First-principles data

DFT (PBEsol) predicts that TiSi3O8 [Cmmm, No. 65] (constrained to the GeSi3O8 lattice) has a frequency of the lowest Γ-point optical mode (negative values denote imaginary frequencies) of 140.3 1/cm and an ε∞ (isotropic average) of 4.519.

MACE-MPA-0 (machine-learned potential) predicts that Pb2HfSnO6 [I4/m, No. 87] has a frequency of the lowest Γ-point optical mode (negative values denote imaginary frequencies) of -78.75 1/cm.

GFN1-xTB (tight binding) predicts that wurtzite GaP [P63mc, No. 186] (+3% biaxial strain parallel to (11-20)) has a frequency of the lowest Γ-point optical mode (negative values denote imaginary frequencies) of 74.46 1/cm.

PET-MAD-S 1.6+D3(BJ) (machine-learned potential) gives TiZrS4 [P3m1, No. 156] a frequency of the lowest Γ-point optical mode (negative values denote imaginary frequencies) of 23.20 1/cm.

SevenNet-0 (machine-learned potential) predicts that KTiZr2O6 [Amm2, No. 38] has a frequency of the lowest Γ-point optical mode (negative values denote imaginary frequencies) of -133.7 1/cm.

PET-OMat-S (machine-learned potential) gives ZrTa2Si6 [C222] a frequency of the lowest Γ-point optical mode (negative values denote imaginary frequencies) of 104.1 1/cm.

DFT (PBE) gives ZnSnN2 [R3m, No. 160] a frequency of the lowest Γ-point optical mode (negative values denote imaginary frequencies) of 92.26 1/cm.

PET-OMat-S+D3(BJ) (machine-learned potential) predicts that NaLi5P2 [P3m1, No. 156] has a frequency of the lowest Γ-point optical mode (negative values denote imaginary frequencies) of 121.9 1/cm.

DFT (PBEsol) predicts that CoAl2 [Cmcm] has a frequency of the lowest Γ-point optical mode (negative values denote imaginary frequencies) of 143.4 1/cm.

PET-OMAD-S (machine-learned potential) gives In3GaSb4 [P3m1, No. 156] a frequency of the lowest Γ-point optical mode (negative values denote imaginary frequencies) of 28.27 1/cm.

DFT (PBEsol) predicts that wurtzite CdSe [P63mc] (-1.6% biaxial strain in the (0001) plane) has a frequency of the lowest Γ-point optical mode (negative values denote imaginary frequencies) of 30.73 1/cm.

DFT (PBEsol) gives BaIn2 [P4/nmm, No. 129] a frequency of the lowest Γ-point optical mode (negative values denote imaginary frequencies) of 54.42 1/cm.

PET-OMat-S (machine-learned potential) predicts that ZnGe4S5 [I4/mmm, No. 139] has a frequency of the lowest Γ-point optical mode (negative values denote imaginary frequencies) of -147.3 1/cm.

DFT (PBE) predicts that a sheet of NbSe2 has a frequency of the lowest Γ-point optical mode (negative values denote imaginary frequencies) of 140.2 1/cm.

AM05 predicts that NiP [P63/mmc, No. 194] has a frequency of the lowest Γ-point optical mode (negative values denote imaginary frequencies) of 111.7 1/cm.

PET-OMAD-S (machine-learned potential) predicts that WMoSe6 [Pmma] (remark: doubtful: it relaxed to a cell whose proportions differ from the given one's by over 8%) has a frequency of the lowest Γ-point optical mode (negative values denote imaginary frequencies) of -75.96 1/cm.

PET-MAD-S 1.6 (machine-learned potential) predicts that Ga2PSb [P3m1, No. 156] has a frequency of the lowest Γ-point optical mode (negative values denote imaginary frequencies) of 60.59 1/cm.

PET-OMat-S+D3(BJ) (machine-learned potential) predicts that WMoS4 [P-6m2] (+1.5% biaxial strain in the (0001) plane) has a frequency of the lowest Γ-point optical mode (negative values denote imaginary frequencies) of 25.60 1/cm.

MEAM (force field) gives h-TiAl2 (under uniaxial strain of +2.25% in the [001] direction, other dimensions fixed) a frequency of the lowest Γ-point optical mode (negative values denote imaginary frequencies) of 184.2 1/cm.

MACE-MPA-0 (machine-learned potential) predicts that Sc2YGa3N6 [Cm, No. 8] has a frequency of the lowest Γ-point optical mode (negative values denote imaginary frequencies) of -164.3 1/cm.

MACE-MPA-0 (machine-learned potential) gives FeCoNi [I4mm] a frequency of the lowest Γ-point optical mode (negative values denote imaginary frequencies) of 133.9 1/cm.

PBE+D3(BJ) predicts that Hf3S4Se2 [P3m1, No. 156] has a frequency of the lowest Γ-point optical mode (negative values denote imaginary frequencies) of 20.16 1/cm.

DFT (PBEsol) predicts that Sc3InAlN5 [Cm, No. 8] has a frequency of the lowest Γ-point optical mode (negative values denote imaginary frequencies) of 134.6 1/cm, an ε∞ (isotropic average) of 9.086 and a n_avg (long-wavelength limit, mean over directions) of 3.014.

In experiments on CaTiO3 (Pnma), the electronic permittivity is 6 (square of refractive index). DFT (PBE) predicts that cubic perovskite CaTiO3 has a frequency of the lowest Γ-point optical mode (negative values denote imaginary frequencies) of -144.8 1/cm and an ε∞ (isotropic average) of 6.288.

PBE+D3(BJ) gives Al2PSb [R3m, No. 160] (pressurized to 2 GPa) a frequency of the lowest Γ-point optical mode (negative values denote imaginary frequencies) of 64.97 1/cm.

DFT (PBEsol) predicts that Ba2F2ClI [P4mm, No. 99] (-1% uniaxial deformation along [110]) has a frequency of the lowest Γ-point optical mode (negative values denote imaginary frequencies) of 60.78 1/cm and an ε∞ (isotropic average) of 3.369.

DFT (PBE) gives zinc-blende CuCl [F-43m, No. 216] (+1.5% uniaxial deformation along [110]) a frequency of the lowest Γ-point optical mode (negative values denote imaginary frequencies) of 127.3 1/cm.

PET-OMat-S (machine-learned potential) gives LaSi2 [P6/mmm, No. 191] a frequency of the lowest Γ-point optical mode (negative values denote imaginary frequencies) of 99.66 1/cm.

DFT-LDA gives GeSi5 [Imm2, No. 44] (pressurized to 4 GPa) a frequency of the lowest Γ-point optical mode (negative values denote imaginary frequencies) of 112.7 1/cm.

PET-OMAD-S+D3(BJ) (machine-learned potential) predicts that AuAlCl4 [C2/m, No. 12] has a frequency of the lowest Γ-point optical mode (negative values denote imaginary frequencies) of -50.04 1/cm.

PET-MAD-S 1.6 (machine-learned potential) gives Li4AsH [I41/a, No. 88] a frequency of the lowest Γ-point optical mode (negative values denote imaginary frequencies) of 98.13 1/cm.

PET-OMat-S+D3(BJ) (machine-learned potential) gives Sn3S2Se4 [Cm, No. 8] a frequency of the lowest Γ-point optical mode (negative values denote imaginary frequencies) of 54.49 1/cm.